CrNi2Pd (P4/mmm) by r2SCAN -> net spin moment 0.56 μ_B/atom
In4NAs3 (Pmm2) by PBEsol -> average volume per atom 24.4 Å3/atom
Ca8SnGeP2 (I4/mmm), at 3 GPa by r2SCAN -> electronic density of states near the Fermi level (within about 0.4 eV) 0.346 states/eV per atom
BaSb2B2O7 (R32, #155) by r2SCAN -> electron effective mass m* 0.66 mₑ
chalcopyrite ZnSnP2, +3% uniaxial strain along [110] by r2SCAN -> calculated bandgap energy 1.08 eV [measured: unstrained ZnSnP2 (chalcopyrite, I-42d): band gap 1.66 eV (at Γ)]
NiW3B4 (Cm, #8) by MGGAC -> electronic density of states near the Fermi level (within about 0.2 eV) 0.328 states/eV per atom
CuPS3 (P4_2/mnm, #136), +2.4% uniaxial strain along [001] by r2SCAN+D4 -> frequency of the lowest Γ-point optical mode (negative values denote imaginary frequencies) 43.32 1/cm, mean clamped-ion dielectric constant 6.780, isotropically averaged refractive index n(λ → ∞) 2.604
monoclinic Cu2GeS3, -0.8% uniaxial strain along [001] by r2SCAN -> E_strained − E_unstrained 0.352 meV atom⁻¹, σ (uniaxial, tension positive) -0.770 GPa
ScGeIO6 (P312, #149) by r2SCAN -> electron effective mass m* 0.73 mₑ
Li2Si (R-3m) by PBEsol -> 300 K lattice-scattering resistivity in the basal plane 13.50 μΩ-cm, phonon-limited electrical resistivity ρc at 300 K 44.19 μΩ-cm, dimensionless electron–phonon coupling λel-ph 0.257, electronic mean free path at T = 300 K 13.13 nm
zinc-blende CdS (F-43m, #216), +2.4% uniaxial strain along [111] by r2SCAN+D4 -> mean clamped-ion dielectric constant 5.518, isotropically averaged refractive index n(λ → ∞) 2.349 [measured: unstrained CdS (hawleyite, F-43m): refractive index 2.5 (at 589 nm); unstrained CdS (zincblende, F-43m): electronic permittivity 5.27]
Ti4CoCu3 (P4mm, #99) by MACE-MPA-0 (machine-learned potential) -> frequency of the lowest Γ-point optical mode (negative values denote imaginary frequencies) 45.08 1/cm
D019 Fe3Ga by PBEsol -> frequency of the lowest Γ-point optical mode (negative values denote imaginary frequencies) 139.2 1/cm
Al3BN4 (P-43m, #215), at 4.5 GPa by r2SCAN+D4 -> ε(0) 9.3
Zr3PtPd2Al3 (P-62m, #189) by SevenNet-0 (machine-learned potential) -> Hill-averaged shear modulus GH 9.49 GPa, VRH Young's modulus 27.79 GPa, second-order elastic constant C11 137.2 GPa, second-order elastic constant C12 122.2 GPa, second-order elastic constant C13 125.7 GPa, second-order elastic constant C33 138.3 GPa
TaRh2 (Cmmm, #65), -1.6% biaxial strain in the (001) plane by r2SCAN -> average volume per atom 14.6 Å3/atom